Simulation summary

the tungsten molybdenum rhenium sulfide WMo2ReS8 [Pmm2] was studied in LDA, where its energy of formation equals -1.09 eV/atom.
Within PBE+D3(BJ), ScVTe4 [P-6m2] is found to have an energy of formation of -0.52 eV/atom.
Within GGA-PBE, ordered Ca0.5Sr0.5ZrO3 [Pmm2] (remark: doubtful) is found to have an energy of formation of -3.21 eV/atom.
Within AM05, ordered Zr0.5Hf0.5Si2 [P2/c] (remark: doubtful: it includes the strain energy of another functional's geometry) is found to have an energy of formation of -0.68 eV/atom.
the Fe-Co-Pd compound Fe2CoPd [Cmmm] was studied in MACE-MPA-0 (machine-learned potential), where its energy of formation equals 0.04 eV/atom.
ordered K0.5Rb0.5Fe2As2 [Cmmm] was studied in GGA-PBE, where its energy of formation equals -0.28 eV/atom.
Within r²SCAN, the Mn-Au-In compound Mn2AuIn [P4/mmm] (remark: doubtful: it includes the strain energy of another functional's geometry) is found to have an energy of formation of -0.18 eV/atom.
Within optB88-vdW, the zirconium platinum selenide ZrPtSe4 [P2/m] is found to have an energy of formation of -0.82 eV/atom.
Within r²SCAN, NiAs-type NiTe [P63/mmc] is found to have an energy of formation of -0.17 eV/atom. Experimentally, it has a formation enthalpy of -8.52 kcal/mol (NiAs type, 298 K).
Within r²SCAN, ordered Ta0.5Nb0.5ZrSi2 [Pmmm] (remark: doubtful: it includes the strain energy of another functional's geometry) is found to have an energy of formation of -0.39 eV/atom.
Within PBE+U, CoFe3P4O16 [Pm] is found to have an energy of formation of -2.27 eV/atom.
Within r2SCAN+D3(BJ), NaBiS2 [P4/mmm] is found to have an energy of formation of -0.88 eV/atom.
AgCuNiSn [Pmn21] was studied in GGA-PBE, where its energy of formation equals 0.01 eV/atom.
Within PET-OMat-S (machine-learned potential), Pb6S5Se [P-3m1] is found to have an energy of formation of -0.55 eV/atom.
MgSn2O3 [P4mm] was studied in LDA, where its energy of formation equals -1.68 eV/atom.
ReWSe2Te2 [P3m1] was studied in vdW-DF2 (remark: doubtful: it includes the strain energy of another functional's geometry), where its energy of formation equals 0.15 eV/atom.